Computed values

cubic ScCd$_{3}$C (Pm$\bar{3}$m) was studied in DFT (LDA) (remark: without LO-TO splitting), where its maximum zone-center phonon frequency (no LO-TO splitting) equals 405 cm⁻¹. Within DFT (PBE), orthorhombic ordered W$_{0.5}$Mo$_{0.5}$Te$_{2}$ (Pmmn) (remark: doubtful: it includes the strain energy of another functional's geometry) is found to have an E$_{form}$ of -0.2 eV/atom.